Calculated properties

We ran DFT (r2SCAN) on the monoclinic Sr2AgAl (010) surface (space group P2_1/m) (4.7 Å slab) and found that its surface energy per unit area is 0.6 J/m2.
We ran hybrid DFT (HSE06) on the rhombohedral Zn4Al (0001) surface (space group R-3m) (10.9 Å slab) (remark: doubtful: it includes the strain energy of another functional's geometry) and found that its surface energy per unit area is 0.5 J/m2.
We ran PET-OMat-S (machine-learned potential) on the tetragonal VZnGa2 (100) surface (space group I-4m2) (9.1 Å slab) and found that its surface energy per unit area is 1.5 J/m2.
We ran MACE-MPA-0 (machine-learned potential) on the tetragonal CaMgY2 (110) surface (space group P4/mmm) (10.6 Å slab) and found that its surface energy per unit area is 0.7 J/m2.
We ran DFT (r2SCAN) on the tetragonal HfTa5Mo4 (101) surface (space group P4/mmm) (6.3 Å slab) and found that its surface energy per unit area is 3.1 J/m2.
We ran SevenNet-l3i5 (machine-learned potential) on the tetragonal YbCu2Si2 (100) surface (space group I4/mmm) (7.8 Å slab) and found that its surface energy per unit area is 1.1 J/m2.
When the monoclinic Ba3Al2Ge4 (010) surface (space group C2/m) (6.5 Å slab) is calculated with PET-MAD-S 1.6+D3(BJ) (machine-learned potential), the surface energy per unit area is 0.9 J/m2.
We ran r2SCAN+D3(BJ)-ATM on the (110) surface of IrPtSi (space group F-43m) (9.9 Å film) (remark: doubtful: it includes the strain energy of another functional's geometry) and found that its surface energy per unit area is 2.4 J/m2.
When the tetragonal NbRuCu (110) surface (space group I4mm) (11.4 Å slab) is calculated with hybrid DFT (HSE06) (remark: doubtful: it includes the strain energy of another functional's geometry), the surface energy per unit area is 2.3 J/m2.
When the rhombohedral ordered Mg0.2Hg0.4Zn0.4Te (11-20) surface (space group R3m) (8.9 Å slab) is calculated with DFT-PBEsol, the surface energy per unit area is 0.2 J/m2.
We ran hybrid DFT (HSE06) on the trigonal ScAg2InO4 (11-20) surface (space group P-3m1) (8.1 Å slab) and found that its surface energy per unit area is 1.0 J/m2.
We ran DFT (r2SCAN) on the hexagonal RuB (10-10) surface (space group P6_3/mmc) (4.9 Å slab) and found that its surface energy per unit area is 2.3 J/m2.